{"compound": "I4/mmm Bi2O2Te(103) on F-43m InP(110)", "method": "r2SCAN+rVV10", "interface dipole potential step ΔV [eV]": -0.47}